a mean-field microkinetic model on rev-vdW-DF2 (worse than guessing on published processes) predicts that the PtF6/SiH4/H2 thermal ALD process for PtSi on Si-terminated PtSi(011) (b < a < c) (doses: 10 Pa for 2 s then 100 Pa for 10 s then 100 Pa for 10 s, with 5 s purges) (remark: this model missed its lab check; some by-products' volatility is assumed; saturation is unsure, as dense layers rebuild the surface; by-products leave only because the model's crowding weakens their binding; self-limited growth; the amount may depend on the film's assumed reach) has a net growth per cycle (GPC) of Pt at 200 °C of 2.3 atoms/nm², a net growth per cycle (GPC) of Si at 200 °C of 2.3 atoms/nm², a net growth per cycle (GPC) of Pt at 300 °C of 7.6 atoms/nm², a net growth per cycle (GPC) of Si at 300 °C of 7.6 atoms/nm², a net growth per cycle (GPC) of Pt at 400 °C of 9.5 atoms/nm² and a net growth per cycle (GPC) of Si at 400 °C of 9.5 atoms/nm².